Simulation summary

isolated slab with 6 metal-atom layers built from bulk P21/c HfO2 in the (111) orientation, bare, La_Hf (1) with H_i (1) per 49 Å² cell, both in the surface cation layer by r²SCAN+rVV10 (remark: not checked against measurements) → layer-resolved mean bond-vector change on doping, cation layer 1 from the dopant side 0.28 angstrom, layer-resolved mean bond-vector change on doping, cation layer 2 from the dopant side 0.10 angstrom, layer-resolved mean bond-vector change on doping, cation layer 3 from the dopant side 0.05 angstrom, layer-resolved mean bond-vector change on doping, cation layer 4 from the dopant side 0.02 angstrom, layer-resolved mean bond-vector change on doping, cation layer 5 from the dopant side 0.01 angstrom, layer-resolved mean bond-vector change on doping, cation layer 6 from the dopant side 0.01 angstrom
isolated slab with 6 metal-atom layers built from bulk P21/c HfO2 in the (111) orientation, bare slab, 2 Y_Hf + 1 V_O per 49 Å² cell, Y in the 2nd cation layer by r²SCAN+rVV10 (remark: not checked against measurements) → layer-resolved mean bond-vector change on doping, cation layer 1 from the dopant side 0.44 angstrom, layer-resolved mean bond-vector change on doping, cation layer 2 from the dopant side 0.35 angstrom, layer-resolved mean bond-vector change on doping, cation layer 3 from the dopant side 0.12 angstrom, layer-resolved mean bond-vector change on doping, cation layer 4 from the dopant side 0.05 angstrom, layer-resolved mean bond-vector change on doping, cation layer 5 from the dopant side 0.02 angstrom, layer-resolved mean bond-vector change on doping, cation layer 6 from the dopant side 0.01 angstrom